Simulation summary

| Compound | Symmetry | Theory | Mean E_vac for a set of vacancies [eV] |
|---|---|---|---|
| CoMnTi | Imma | r2SCAN meta-GGA | 2.56 |
| Al5CoZr3 | P-3m1 | r2SCAN meta-GGA | 2.02 |
| Ti3ReNiCu3 | P4mm | r2SCAN meta-GGA | 2.05 |
| AlZrHfSc | Pmmm | r2SCAN meta-GGA | 2.13 |